First-principles data

La3Mg4Si4 [Immm]; DFT (r2SCAN); smallest silicon–silicon separation d_min 2.36 angstrom; shortest Mg–Si distance 2.57 angstrom; shortest La–Mg distance 3.30 angstrom; shortest La–Si distance 3.34 angstrom
YBCO6.5 [#69]; r²SCAN+U; shortest Cu–O distance 1.82 angstrom; shortest Y–O distance 2.37 angstrom; shortest Ba–O distance 2.69 angstrom
Pd12Au6Sb [#148]; DFT (r2SCAN); shortest Pd–Au distance 2.80 angstrom; smallest palladium–palladium separation d_min 2.80 angstrom; shortest Pd–Sb distance 2.80 angstrom
Mn2OF3 [#63]; r²SCAN+U; shortest Mn–O distance 1.90 angstrom; shortest Mn–F distance 2.02 angstrom